Computed values

At the DFT-r2SCAN level, the (20-21) facet of hexagonal titanium silicide Ti3Si (space group P6_3/mmc) shows a work function of 4.09 eV.